First-principles data

With r2SCAN, we obtain for Cr₃AlSi₅ [C2] a density of 5.01 g/cm³, an energy above competing phases of 31 meV/atom, a cohesive energy of 4.38 eV/atom and a states at Fermi level of 0.26 per eV per atom.
With LDA, we obtain for yavapaiite-type BaSn(PO₄)₂ a density of 4.55 g/cm³. As measured, BaSn(PO4)2 (C2/m) has a density of 4.369 g/cm³ (single crystal, 298 K, X-ray density, single-crystal X-ray diffraction).
With rev-vdW-DF2, we obtain for YSeI [Pmmn] a density of 4.70 g/cm³ and an energy above competing phases of 1 meV/atom.
With r2SCAN, we obtain for Cu2ZnGeSe4 [I-4] a density of 5.54 g/cm³, an energy above competing phases of 3 meV/atom and a cohesive energy of 3.35 eV/atom. When Cu2ZnGeSe4 (stannite, I-42m) is measured, the density is 5.48 g/cm³ (pycnometry).
Calculations on MgAgZn [Imma] with r2SCAN yield a density of 6.29 g/cm³, a cohesive energy of 2.19 eV/atom and a states at Fermi level of 0.254 per eV per atom.
With r2SCAN, we obtain for CsCl-type YCu a density of 6.10 g/cm³, an energy above competing phases of 21 meV/atom, a cohesive energy of 4.23 eV/atom and a states at Fermi level of 0.53 per eV per atom.
With r2SCAN+rVV10, we obtain for BaAu₂Po₂ [Imm2] a density of 8.51 g/cm³, an energy above competing phases of 206 meV/atom, a cohesive energy of 3.49 eV/atom and a states at Fermi level of 0.07 per eV per atom.
Calculations on Na₇InS₃ [I4/mmm] with PBEsol yield a density of 2.39 g/cm³ and a states at Fermi level of 0.09 per eV per atom.
With r2SCAN, we obtain for DyCuS₂ [R3̄m] a density of 4.76 g/cm³ and an energy above competing phases of 93 meV/atom.
With r2SCAN, we obtain for Sc₃TaC₂ [R3̄m] a density of 5.77 g/cm³, an energy above competing phases of 54 meV/atom, a cohesive energy of 6.44 eV/atom and a states at Fermi level of 0.66 per eV per atom.
With rev-vdW-DF2, we obtain for PtI₄ [C2/c] a density of 6.76 g/cm³ and an energy above competing phases of 28 meV/atom. Measurements on PtI4 (I41/a) find a density of 6.064 g/cm³.
Calculations on ThRu₂SiC [Cmcm] with PBEsol yield a density of 10.18 g/cm³ and a states at Fermi level of 0.39 per eV per atom.